| Compound | Space group | System | lab value | Method | Remark | Result |
|---|---|---|---|---|---|---|
| Sc2Pt8P | P4/mmm | pressure: 4.5 GPa | - | DFT-r2SCAN | - | ΔV/V -1.906 % |
| Cs2Lu2Bi2S | I4/mmm | ε_[100] = +1.6%, uniaxial | - | DFT-PBEsol | - | electronic density of states near the Fermi level (within about 0.2 eV) 0.289 states/eV per atom; strain energy 2.250 meV atom⁻¹; σ (uniaxial, tension positive) 1.286 GPa |
| CaRhCoP2 | I-4m2 | - | - | PET-OMat-S (machine-learned potential) | without LO-TO splitting | top zone-centre optical mode 351 1/cm |
| Ca2IrNi3P4 | P-4m2 | pressure: 16 GPa | - | PET-OMat-S (machine-learned potential) | - | atomic volume 13.5 Å3/atom |
| CdHg2ZnS4 | P3m1 | - | - | SevenNet-l3i5 (machine-learned potential) | without LO-TO splitting | top zone-centre optical mode 301 1/cm |
| CdI2-type silicon disulfide | - | - | - | rev-vdW-DF2 | - | calculated band gap 1.32 eV |
| ScTa3B4 | Pmm2 | - | - | MACE-MPA-0 (machine-learned potential) | - | VRH shear modulus G 159.9 GPa; Young's modulus E in the Hill approximation 394.7 GPa; Hill-averaged Poisson ratio 0.234; aggregate compressional wave velocity VP 6.394 km s⁻¹; transverse sound velocity vt of the polycrystalline aggregate 3.769 km s⁻¹; elastic-constant Debye temperature TD 548.8 K |
| La3CuSnSe7 | P63 | +2% biaxial strain in the (0001) plane, other dimensions held | - | DFT-HSE06 | - | calculated band gap 2.35 eV |
| NbNi2Ag3Al2 | P3m1 | - | - | PET-OMat-S (machine-learned potential) | - | atomic volume 15.8 Å3/atom |
| Hf2CoAl4 | Cm | at the lattice parameters of Ti2CoAl4 | - | DFT-HSE06 | - | calculated band gap 0.00 eV |
| KYbO2 | R-3m | - | - | HSE06+BSE | - | electron–hole binding energy of the lowest direct excitonic state 0.581 eV; energy of the lowest optically active exciton 5.175 eV; refractive index n at 589 nm with electron-hole interaction 1.915 |
| SrCu2O3 | Cmmm | ε_[001] = +1.5%, uniaxial | - | MACE-MPA-0 (machine-learned potential) | - | atomic volume 13.8 Å3/atom |
| LaH2Br | R-3m | +2.25% shear strain between [11-20] and [0001] | - | HSE06+D3 | - | calculated band gap 3.19 eV |
| WZnAl2 | I4/mmm | - | - | MS-PBEl | - | ΔHf -0.12 eV/atom |
| Pb3SnSeSTe2 | Cm | - | - | SevenNet-0 (machine-learned potential) | - | atomic volume 31.5 Å3/atom |
| La4InSnGe4 | P4/m | - | - | PET-OMat-S (machine-learned potential) | - | VRH shear modulus G 26.50 GPa; Young's modulus E in the Hill approximation 68.86 GPa; c11 72.87 GPa; c12 42.68 GPa; c13 47.41 GPa; c33 103.4 GPa |
| zinc-blende CdS | F-43m | +2.25% shear strain between [110] and [001] | unstrained CdS (sphalerite, F-43m): band gap 2.42 eV (298 K) | DD-RSH-CAM | - | calculated min. direct gap 2.551 eV |
| La4HfZrO10 | Amm2 | - | - | DFT-PBEsol | - | ΔHf -3.53 eV/atom |
| SrAuAs | P-6m2 | pressure: 0.5 GPa | - | DFT-r2SCAN | - | electronic density of states near the Fermi level (within about 0.2 eV) 0.055 states/eV per atom |
| AuVS2 | R-3m | - | - | DFT-PBEsol | - | electronic density of states near the Fermi level (within about 0.2 eV) 0.459 states/eV per atom; mean Fermi velocity ⟨vF⟩ 3.691 10⁵ m/s |
| Sn3Te4 | R-3m | biaxially strained by +1.5% in the (0001) plane, cell otherwise fixed | - | r2SCAN+rVV10 | - | calculated band gap 0.00 eV |
| ScInTeS5 | P1 | - | - | WC | - | calculated band gap 1.50 eV |
| CrB-type manganese monoboride | - | biaxially strained by +3% in the (001) plane, cell otherwise fixed | - | DFT-HSE06 | - | electronic density of states near the Fermi level (within about 0.2 eV) 0.269 states/eV per atom; spin polarization near EF -17.92 %; highest spin moment of any atom 2.858 μ_B |
| Ge7Si | P-4m2 | - | - | HSE03 | - | calculated min. direct gap 0.987 eV |